Calculated properties

Ni2AgAu (P2/m) by DFT (PBEsol) -> Poisson's ratio (Hill average) 0.347, longitudinal speed of sound in a polycrystal 4.498 km/s, transverse speed of sound in a polycrystal 2.180 km/s, elastic Debye temperature 304.4 K
B4N3As (P3m1, No. 156), +1.2% biaxial strain in the (0001) plane by DFT (r2SCAN) -> lattice constant a 2.769 Å, lattice constant c 9.269 Å, density 4.321 g/cm³, mean distance to the nearest neighbour 1.617 Å, shortest distance from As to its first shell of neighbours 1.874 Å, longest distance from As to its first shell of neighbours 2.063 Å